DFT results

amorphous phase of InGaZnO4 (3 K/ps quench), metal with a share of the trapped electrons at an O vacancy (charge 0) by LAK on r2SCAN geometries (remark: such values missed their lab check; a learned potential made the glass; some sites may ionize in a larger cell; some sites include a lasting rearrangement of the glass) -> ⁶⁷Zn nuclear quadrupole coupling constant C_Q (mean absolute value, 11 sites with Zn in that position) 16.6 MHz, lower end of the range of ⁶⁷Zn C_Q magnitudes across 11 sites occupied by zinc 11.2 MHz, maximum magnitude of the ⁶⁷Zn quadrupolar coupling constant C_Q over 11 sites where that atom is Zn 23.7 MHz, 1σ dispersion in the magnitude of C_Q (e²qQ/h) for ⁶⁷Zn over 11 zinc sites 4.3 MHz
amorphous multicomponent oxide with In, Ga and Zn cations in a mole ratio of 1:1:4, nearest metal to an H on metal at interstitial H (charge -1) by LAK on r2SCAN geometries (remark: such values missed their lab check; a learned potential made the glass; some sites include a lasting rearrangement of the glass; most sites probably have a lower form) -> ⁶⁷Zn nuclear quadrupole coupling constant C_Q (mean absolute value, 10 sites with Zn in that position) 21.1 MHz, lower end of the range of ⁶⁷Zn C_Q magnitudes across 10 sites occupied by zinc 9.6 MHz, maximum magnitude of the ⁶⁷Zn quadrupolar coupling constant C_Q over 10 sites where that atom is Zn 36.7 MHz, 1σ dispersion in the magnitude of C_Q (e²qQ/h) for ⁶⁷Zn over 10 zinc sites 8.6 MHz, absolute ⁷¹Ga C_Q (mean of 4 sites where that metal is Ga) 23.9 MHz, min abs(C_Q) of ⁷¹Ga for 4 sites with Ga as that atom 20.5 MHz